crystal; space group; case; method; remark; result
V5Pd; C2/m; -; PBEsol; -; electronic DOS in a window of about ±0.4 eV centered on the Fermi energy 1.024 states/eV per atom
TiNbWAl5; P4/mmm; Re_{W}, 1 of 4 replaced; WC; -; electronic DOS in a window of about ±0.4 eV centered on the Fermi energy 0.611 states/eV per atom
Cu7Zn; Fm-3m; -; HSE03; -; electronic DOS in a window of about ±0.4 eV centered on the Fermi energy 0.229 states/eV per atom
CaPb3Cu4As4F4; I4mm; -; HSE06; -; "electronic DOS in a window of about ±0.4 eV centered on the Fermi energy 0.278 states/eV per atom; E_mix (ref. CaCuAsF and PbCuAsF, both P4/nmm) -2.613 meV/atom"
Hf4FeGa; P4/mcc; Al_{Ga}, 1 of 4 replaced; HSE06; -; electronic DOS in a window of about ±0.4 eV centered on the Fermi energy 0.637 states/eV per atom
2H-niobium diselenide; P6_3/mmc; S_{Se}, 1 of 16 replaced; rev-vdW-DF2; doubtful: the cells may differ in a second way, such as a distortion that only some of them made, so their differences needn't come from the stated change; electronic DOS in a window of about ±0.4 eV centered on the Fermi energy 0.705 states/eV per atom
Zr5S8; R-3m; -; HISS; -; electronic DOS in a window of about ±0.4 eV centered on the Fermi energy 0.256 states/eV per atom
Y3Au4Si4; Immm; Ag_{Au} (3-fold site), dopant: Ag, 25%; AM05; -; electronic DOS in a window of about ±0.4 eV centered on the Fermi energy 0.391 states/eV per atom
ScCu4ZnAl2; P4/mmm; Cd_{Al} (8-fold site), 1 of 8 replaced; PBEsol; -; electronic DOS in a window of about ±0.4 eV centered on the Fermi energy 0.377 states/eV per atom
Zr5GaSn2; C2/c; Zr_{Sn}[0], 32 atoms/cell; MS1; -; electronic DOS in a window of about ±0.4 eV centered on the Fermi energy 0.911 states/eV per atom
Hf4MnRh3; P4/mmm; Ni_{Rh} (next to 8 Hf and 6 Rh), 1 of 12 replaced; PBEsol; -; electronic DOS in a window of about ±0.4 eV centered on the Fermi energy 0.711 states/eV per atom
Ba3Hf2MoO9; P-3m1; -; SCAN+rVV10; -; "electronic DOS in a window of about ±0.4 eV centered on the Fermi energy 0.188 states/eV per atom; spin polarization ratio near the Fermi energy 99.87 %; maximum site-projected spin moment 1.596 μB"
tungsten diboride; C2/m; -; r2SCAN; -; electronic DOS in a window of about ±0.4 eV centered on the Fermi energy 0.267 states/eV per atom
Mg6InGa5; C2/m; -; r2SCAN; -; electronic DOS in a window of about ±0.4 eV centered on the Fermi energy 0.323 states/eV per atom
NiAl6; R-3; V_{Al}[0], 63 atoms/cell; HSE06; -; electronic DOS in a window of about ±0.4 eV centered on the Fermi energy 0.316 states/eV per atom
Hf3ZrN2; C2/m; C_{N} (next to 4 Hf and 2 Zr), 1 of 12 replaced; PBEsol; -; electronic DOS in a window of about ±0.4 eV centered on the Fermi energy 0.709 states/eV per atom
MgLa2Ni3Sb4; P-4m2; Sb_{i}[0], 30 atoms/cell; HSE12s; -; electronic DOS in a window of about ±0.4 eV centered on the Fermi energy 0.317 states/eV per atom
SrAl; Cmcm; V_{Al}[0] (10-fold site), 32 atoms/cell; r²SCAN+D3(BJ)-ATM; -; electronic DOS in a window of about ±0.4 eV centered on the Fermi energy 0.674 states/eV per atom
rock salt tantalum carbide; Fm-3m; Ag_{Ta}, 1 of 27 replaced; r²SCAN+SOC; -; electronic DOS in a window of about ±0.4 eV centered on the Fermi energy 0.274 states/eV per atom
Hf4C2SiGe; P-6m2; neutral Ge-on-C antisite, 32-atom cell; r2SCAN; -; electronic DOS in a window of about ±0.4 eV centered on the Fermi energy 0.341 states/eV per atom
Ti4TaV3C4; R3m; -; MS-PBEl; -; electronic DOS in a window of about ±0.4 eV centered on the Fermi energy 0.756 states/eV per atom
Pd6S; P-31c; Pt_{Pd}, 1 of 36 replaced; r2SCAN; -; electronic DOS in a window of about ±0.4 eV centered on the Fermi energy 0.590 states/eV per atom
CrMn2Al; P4/mmm; Ga_{Al}, dopant: Ga, 25%; LDA; doubtful: the run may have ended in a false, metastable or unconverged electronic or spin state; "electronic DOS in a window of about ±0.4 eV centered on the Fermi energy 1.613 states/eV per atom; total spin magnetic moment of the cell 0.000 μB; maximum site-projected spin moment 0.000 μB"
CuPtSb; F-43m; V_{Cu}[0], 24 atoms/cell; vdW-DF-C09; -; electronic DOS in a window of about ±0.4 eV centered on the Fermi energy 0.500 states/eV per atom